tetragonal Cs10AgAuO4Te2 (No. 139)
functional: PBE0
remark: doubtful: it includes the strain energy of another functional's geometry
formation energy referenced to the P4/mmm phases of Cs5AgO2Te and Cs5AuO2Te: 0.171 meV atom⁻¹